HISS run on CuRb5O2Te (P4/mmm) finished: calculated E_g = 2.68 eV